{"compound": "Ca3ZnGe5O14", "space_group": "P321, #150", "system": "conduction electrons", "method": "HSE06 + SOC", "highest power factor over relaxation time (300 K) [×10¹⁰ W/(m K² s)]": 2.6, "highest power factor over relaxation time (600 K) [×10¹⁰ W/(m K² s)]": 7.1, "highest power factor over relaxation time (900 K) [×10¹⁰ W/(m K² s)]": 13}
{"compound": "vacancy-ordered double perovskite Rb2PdBr6", "space_group": "Fm-3m", "method": "HSE", "electronic permittivity": 4.38, "refractive index": 2.09, "birefringence": 0.000, "reflectance below the gap": 0.125, "electronic polarisability [Å³ per formula unit]": 34.6}
{"compound": "hexagonal Al4SiC4", "system": "at 300 K", "method": "r²SCAN", "frequency below which heat is carried (50%) [cm-1]": 149, "frequency below which heat is carried (90%) [cm-1]": 366}
{"compound": "BiMgVO5", "space_group": "P2_1/c, #14", "method": "HSE", "electronic permittivity": 3.94, "refractive index": 1.99, "birefringence": 0.230, "reflectance below the gap": 0.109, "electronic polarisability [Å³ per formula unit]": 13.2}
{"compound": "GaGeF5", "space_group": "Immm", "system": "electrons", "method": "r²SCAN + SOC", "Seebeck coefficient at 600 K (doping 1e+18 per cm³) [μV/K]": -637, "Seebeck coefficient at 600 K (doping 1e+19 per cm³) [μV/K]": -439, "Seebeck coefficient at 600 K (doping 1e+20 per cm³) [μV/K]": -247, "Seebeck coefficient at 600 K (doping 1e+21 per cm³) [μV/K]": -84}
{"compound": "AgMgF3", "space_group": "Pnma, #62", "method": "r²SCAN", "static permittivity": 8.4}
{"compound": "CuCdVO4", "space_group": "Cmcm, #63", "method": "r²SCAN", "rms displacement at 298 K (V, a) [Å]": 0.077, "rms displacement at 298 K (V, b) [Å]": 0.081, "rms displacement at 298 K (V, c) [Å]": 0.072, "rms displacement at 298 K (O, a) [Å]": 0.110, "rms displacement at 298 K (O, b) [Å]": 0.114, "rms displacement at 298 K (O, c) [Å]": 0.090}
{"compound": "BaAuZn2Ge", "space_group": "I4mm, #107", "method": "PBEsol + SOC", "superconducting gap [meV]": 0.042, "London penetration depth [nm]": 48, "coherence length [nm]": 2500, "Sommerfeld coefficient with phonon enhancement [mJ/(K² mol of formula units)]": 6.2, "states of both spins at Fermi level [per eV per atom]": 0.37, "plasma energy [eV]": 4.9}
{"compound": "ErSCl", "space_group": "Pmmn", "system": "at 600 K", "method": "r²SCAN+rVV10", "lattice thermal conductivity within one 100 nm grain (a) [W/(m K)]": 2.6, "lattice thermal conductivity within one 100 nm grain (b) [W/(m K)]": 2.6, "lattice thermal conductivity within one 100 nm grain (c) [W/(m K)]": 0.35}
{"compound": "Cu4FeGe2S7", "space_group": "C2", "method": "r²SCAN and PBEsol+U", "remark": "signs depend on the cell's orientation", "piezoelectric strain coefficient (d34) [pC/N]": 0.7, "piezoelectric strain coefficient (d36) [pC/N]": 0.6}
{"compound": "Rb3Au7", "space_group": "Cmmm, #65", "method": "r²SCAN + SOC", "remark": "The undoped crystal's own electrons and holes change the coefficient by 10 μV/K or more up to 10²¹ per cm³ at 300 K, up to 10²¹ at 600 K and up to 10²¹ at 900 K, and the second set's often at heavier doping and lower temperature too. Those values, of which some even have their sign reversed, hang on the overlap, and on giving electrons and holes the same relaxation time. r2SCAN can close a real gap. HSE06 gives these bands no gap", "undoped conductivity over relaxation time (c, 300 K) [×10¹⁸ per Ω m s]": 360, "undoped conductivity over relaxation time (c, 600 K) [×10¹⁸ per Ω m s]": 350, "undoped conductivity over relaxation time (c, 900 K) [×10¹⁸ per Ω m s]": 340}
{"compound": "Cu2CrS4", "space_group": "I-42m, #121", "method": "r²SCAN+rVV10", "energy above hull [meV/atom]": 146, "cohesive energy [eV/atom]": 3.91, "density [g/cm³]": 3.77}